When the point defect Sb_S (site 1 of 5) in ordered MoS1.25Se0.75 (P3m1, No. 156) (doped with 6.67% antimony) is calculated with r2SCAN+D3(BJ) (remark: doubtful), the total magnetization of the cell is 0.495 μ_B and the largest local magnetic moment (spin contribution) is 0.085 μ_B.
We ran GGA-PBEsol on a copper substitutional on boron in c-boron monophosphide (6.25% Cu) (remark: doubtful) and found that its total magnetization of the cell is 0.406 μ_B and its largest local magnetic moment (spin contribution) is 0.069 μ_B.
We ran DFT-LDA on the point defect Nb_S in MgBaS2O8 (R-3, No. 148) (sublattice concentration 1/8) and found that its total magnetization of the cell is 1 μ_B and its largest local magnetic moment (spin contribution) is 0.166 μ_B.
When the point defect Ge_P in NaCsPH (P3m1, No. 156) (doped with 25% germanium) is calculated with r²SCAN, the total magnetization of the cell is 1 μ_B and the largest local magnetic moment (spin contribution) is 0.059 μ_B.